Computed values

Na3CePa2Te6 [C2/m] was studied in r²SCAN+rVV10, where its Fermi-level DOS projected onto Ce 5d orbitals (per eV per Ce atom) equals 0.52, its Fermi-level DOS projected onto Ce 4f orbitals (per eV per Ce atom) equals 0.87, its Fermi-level DOS projected onto Pa 6d orbitals (per eV per Pa atom) equals 0.51, its Fermi-level DOS projected onto Pa 5f orbitals (per eV per Pa atom) equals 2.10, its Fermi-level DOS projected onto Te 5s orbitals (per eV per Te atom) equals 0.004 and its Fermi-level DOS projected onto Te 5p orbitals (per eV per Te atom) equals 0.065.
UBa₂KSe₅ [#71] was studied in r²SCAN+rVV10, where its nearest-neighbour bond length d(U–Se) equals 2.66 Å, its nearest-neighbour bond length d(Ba–Se) equals 3.19 Å and its nearest-neighbour bond length d(K–Se) equals 3.89 Å.